Ta3Al2S6 (space group R32) | sX-LDA | calculated Eg 0.00 eV